First-principles data

Crystal & Space group & Theory & Distance to the next valence band [eV] \\
\hline
Sr3PBr3 & I4132 & r2SCAN+rVV10 & 0.00 \\
trigonal Cd$_{3}$PCl$_{3}$ & P-3m1, trigonal & r2SCAN+rVV10 & 0.00 \\
trigonal SrSn(SO$_{4}$)$_{2}$ & P-3, trigonal & DFT (r2SCAN) & 0.96 \\
orthorhombic ordered Ba$_{1.5}$Ca$_{0.5}$Ge & Ibam, orthorhombic & DFT (r2SCAN) & 0.05 \\
triclinic C$_{7}$H$_{10}$I$_{2}$N$_{2}$OSe & P-1, triclinic & r2SCAN+rVV10 & 0.11 \\
orthorhombic YS$_{2}$ & Pnma, orthorhombic & DFT (r2SCAN) & 0.00 \\
monoclinic CsBiP$_{2}$S$_{6}$ & P2$_{1}$, monoclinic & r2SCAN+rVV10 & 0.00 \\
C14H12F2N4O4 & Cc & r2SCAN+rVV10 & 0.00 \\
trigonal SrCaZnF$_{6}$ & P-31c, trigonal & DFT (r2SCAN) & 0.00 \\
Li4AgBr5 & P3m1 & r2SCAN+rVV10 & 0.00 \\
orthorhombic RbAuO$_{2}$ & Cmcm, orthorhombic & DFT (r2SCAN) & 0.01 \\
monoclinic BS$_{2}$F$_{3}$ & C2/c, monoclinic & r2SCAN+rVV10 & 0.01 \\